First-principles data

hybrid DFT (HSE06) run on In4PdPt2, thin (10-11)-oriented layer, ~7 Å thick, indexed on the ordered crystal's axes, outermost In replaced by Al finished: work function = 4.43 eV
hybrid DFT (HSE06) run on rhombohedral Ni2Se3 (R-3c) finished: calculated band gap = 0.00 eV
DFT (r2SCAN) run on hexagonal MoZrHfN3 (P-6m2), Ti_Zr (site 1 of 2), 1 of 8 replaced finished: substitution energy = 0.06 eV
rVV10 run on Li2HfCl6 (R-3) finished: bulk modulus = 20 GPa
hybrid DFT (HSE06) run on Ba4InO (I41/a) (remark: doubtful: it includes the strain energy of another functional's geometry) finished: formation energy = -0.98 eV per atom
DFT-PBEsol run on orthorhombic ordered InCl0.25I0.75 (Cmmm), V_Cl⁰, 32-site supercell, all Δμ = 0 relative to the elemental phases (remark: doubtful: the cell's symmetry or starting geometry may have kept it from a lower structure) finished: formation energy = 2.67 eV
DFT (r2SCAN) run on rhombohedral HfBi2CaO6 (R3), Ge_Bi (site 2 of 2), 1 of 6 replaced finished: net spin moment of the cell = 1 μB, largest spin moment on one atom = 0.333 μB
vdW-DF3-opt1 run on monoclinic Ta2BaSe2S4 (Cm) (remark: doubtful: it includes the strain energy of another functional's geometry) finished: energy of mixing from BaTa2S6 and BaTa2Se6 in the C2/m structure = -11.81 meV/atom
rVV10 run on orthorhombic MoNbSSe3 (Pmm2), V_Nb⁰ (next to 6 Se), 24-site supercell, all Δμ = 0 relative to the elemental phases (remark: doubtful: the cell, or its vacuum, may be too small for this result) finished: formation energy = 4.34 eV
WC run on (10-10) trigonal Al3RhRu2 surface (P-3m1), slab thickness = 18.2 Å finished: work function = 4.37 eV
LAK run on cubic La4As3N (Pm-3m) (remark: doubtful: it includes the strain energy of another functional's geometry) finished: energy of mixing from LaN and LaAs in the Fm-3m structure = 254.3 meV/atom
hybrid DFT (HSE06) run on orthorhombic CoRb2S2 (Ibam) (remark: not the ground state) finished: largest spin moment on one atom = 2.494 μB
DFT (LDA) run on AgCN4H4 (P-1, No. 2), neutral antisite N on the Ag sublattice, supercell of 40 atoms finished: net spin moment of the cell = 2 μB
revTPSS run on rhombohedral GST-124 (GeSb2Te4) (R-3m), Ge_Sb⁰, supercell of 28 atoms finished: density of states within about 0.4 eV of the Fermi level = 0.422 states/eV per atom
DFT (r2SCAN) run on orthorhombic barium yttrium oxide (BaY2O4) (Cmcm), Sc_Ba, 1 of 4 replaced finished: calculated widest gap near the Fermi level = 3.381 eV, calculated gap between filled and empty levels = 0.000 eV
DFT-PBEsol run on (10-10) rhombohedral SnLiS2 surface (R-3m), slab thickness = 8.7 Å finished: ionization energy = 4.92 eV
DFT-PBEsol run on MgCdS2 (Cm) finished: calculated band gap = 2.01 eV
DFT (r2SCAN) run on CaS2O6, Sc substituting for Ca in a sheet, 1 in 4 finished: electron affinity = 2.25 eV
DFT-PBEsol run on orthorhombic Al6Cu2RuW (Amm2) (remark: without LO-TO splitting) finished: highest zone-center phonon = 381 cm⁻¹
DFT (LDA) run on (11-20) hexagonal Au3Pt surface (P-6m2), slab thickness = 4.2 Å finished: calculated band gap = 0.00 eV
BEEF-vdW run on (100) tetragonal Bi2RhY surface (P4/nmm), slab thickness = 4.5 Å finished: density of states within about 0.2 eV of the Fermi level = 0.343 states/eV per atom
rVV10 run on trigonal SnGeTe3 (P-31m), V_Sn⁰, supercell of 30 atoms finished: density of states within about 0.4 eV of the Fermi level = 0.543 states/eV per atom
DFT (r2SCAN) run on hexagonal tricobalt nitride (Co3N) (P6322), H_N, 1 of 6 replaced (remark: doubtful) finished: substitution energy = -0.37 eV
DFT (r2SCAN) run on (001) monoclinic CrLiGe2O6 surface (C2/c), slab thickness = 5.1 Å finished: ionization energy = 6.24 eV